DFT results

formula  symmetry  method  HSE06 Fermi surface complexity factor for electrons  HSE06 electron effective mass along the lightest direction [m_e]  me* (HSE06, heaviest direction) [m_e]  minimum same-k energy spacing from the lowest conduction band to the next near the conduction band minimum in HSE06 [eV]  assured n-type complexity factor calculated with the HSE06 hybrid functional  assured m*_DOS,e (HSE06) [m_e]
GaSb3O6  Cmc21, #36  HSE06 hybrid DFT  1.3  0.67  3.54  0.14  1.3  1.42